DFT results

When tetragonal (P42/nmc) Hf₀.₂₅Zr₀.₇₅O₂:Sr with Sr at a cation-site fraction of 6.25% and compensating V_O at an O-site fraction of 3.12% (0 GPa, Zr₂₃Hf₇Sr₂O₆₂ quasirandom supercell, single configuration) is calculated with DFT (LDA) (remark: the same calculation in r2SCAN+rVV10 missed its lab check; the tetragonal cell is distorted, and is tetragonal only on average; nearer to cubic than to tetragonal), the ΔE relative to the polar Pca2_1 phase is -39.2 meV per formula unit.
When tetragonal (P42/nmc) Hf0.25Zr0.75O2 with Sc on 12.5% of the cation sites and compensating vacancies on 3.12% of the O sites (stress-free, one quasi-random Zr21Hf7Sc4O62 cell) is calculated with HSE06 on r²SCAN+rVV10 geometries (remark: the same calculation in r2SCAN+rVV10 missed its lab check), the ΔE relative to the polar Pca2_1 phase is 3.7 meV per formula unit.
We ran HSE06 on r²SCAN+rVV10 geometries on non-polar orthorhombic (Pbcn) HfO2 with Sr on 3.12% of the cation sites and Mo on 3.12% of the cation sites (stress-free, one quasi-random Hf30SrMoO64 cell) (remark: not checked against measurements) and found that its ΔE relative to the polar Pca2_1 phase is -15.7 meV per formula unit.
We ran DFT-r2SCAN on non-polar orthorhombic (Pbcn) Hf0.5Zr0.5O2 with N on 1.56% of the anion sites and F on 1.56% of the anion sites (0 GPa, Hf₁₆Zr₁₆O₆₂NF quasirandom supercell, single configuration) (remark: not checked against measurements) and found that its ΔE relative to the polar Pca2_1 phase is 54.9 meV per formula unit.
We ran DFT-r2SCAN on tetragonal P42/nmc Hf₀.₅Zr₀.₅O₂ with Al and P substituting 3.12% and 3.12% of the cations, respectively (0 GPa, Hf₁₅Zr₁₅AlPO₆₄ quasirandom supercell, single configuration) (remark: the same calculation in r2SCAN+rVV10 missed its lab check; the tetragonal cell is distorted, and is tetragonal only on average) and found that its ΔE relative to the polar Pca2_1 phase is -24.4 meV per formula unit.
When monoclinic P21/c Hf₀.₅Zr₀.₅O₂ co-doped with Mg (3.12%) and W (3.12%) on the cation sublattice (0 GPa, Hf₁₅Zr₁₅MgWO₆₄ quasirandom supercell, single configuration) is calculated with DFT (LDA) (remark: not checked against measurements), the ΔE relative to the polar Pca2_1 phase is -41.9 meV per formula unit.
When tetragonal P42/nmc ZrO₂ with Y and V substituting 6.25% and 6.25% of the cations, respectively (0 GPa, Zr₂₈Y₂V₂O₆₄ quasirandom supercell, single configuration) is calculated with DFT-PBEsol (remark: the same calculation in r2SCAN+rVV10 missed its lab check), the ΔE relative to the polar Pca2_1 phase is -32.7 meV per formula unit.
When HfO₂ + 6.25 at.% Ho (cation basis), orthorhombic Pbca, antipolar, with 1.56% of O sites empty to balance the dopant charge (0 GPa, Hf₃₀Ho₂O₆₃ quasirandom supercell, single configuration) is calculated with DFT-r2SCAN (remark: not checked against measurements), the ΔE relative to the polar Pca2_1 phase is -12.6 meV per formula unit.
When monoclinic (P21/c) ZrO₂ with Y on 3.12% and Gd on 3.12% of cation sites and compensating vacancies on 1.56% of O sites (0 GPa, Zr₃₀YGdO₆₃ quasirandom supercell, single configuration) is calculated with DFT-r2SCAN (remark: not checked against measurements), the ΔE relative to the polar Pca2_1 phase is -39.6 meV per formula unit.
When antipolar orthorhombic (Pbca) HfO2 with Se on 3.12% of the anion sites (variable-cell relaxation to zero stress, Hf₃₂O₆₂Se₂ supercell) is calculated with DFT (LDA) (remark: not checked against measurements), the ΔE relative to the polar Pca2_1 phase is -22.7 meV per formula unit.
When tetragonal (P42/nmc) HfO2 with Y on 12.5% of the cation sites and compensating vacancies on 3.12% of the O sites, with the dopants clustered on neighbouring sites (stress-free, Hf28Y4O62 cell) is calculated with DFT-PBEsol (remark: the same calculation in r2SCAN+rVV10 missed its lab check; the tetragonal cell has distorted in this method), the ΔE relative to the polar Pca2_1 phase is -5.1 meV per formula unit.
We ran r²SCAN+rVV10 on HfO₂:Al,H (antipolar Pbca, Al = 3.12% of cations, H = 1.56% of anions) (0 GPa, Hf₃₁AlO₆₃H quasirandom supercell, single configuration) (remark: not checked against measurements) and found that its ΔE relative to the polar Pca2_1 phase is -11.7 meV per formula unit.